Simulation summary

Cs3SO4F (P-43m), neutral O interstitial, 36-atom cell by r²SCAN+rVV10 (remark: doubtful: differences from other cells or methods may come from unequal k-meshes, smearings or other settings) -> maximum spin magnetic moment on a single atom 1.544 μ_B